Simulation summary

Within r2SCAN, Ca2PdPt3Sb4 (P-4m2) is found to have an average atomic basin volume of calcium from Bader analysis of 15.1 Å^3, an average atomic basin volume of palladium from Bader analysis of 21.4 Å^3, an average atomic basin volume of platinum from Bader analysis of 26.6 Å^3 and an average atomic basin volume of antimony from Bader analysis of 23.8 Å^3. InTi4Se8 (F-43m) was studied in r2SCAN, where its average atomic basin volume of indium from Bader analysis equals 20.7 Å^3, its average atomic basin volume of titanium from Bader analysis equals 10.3 Å^3 and its average atomic basin volume of selenium from Bader analysis equals 30.2 Å^3.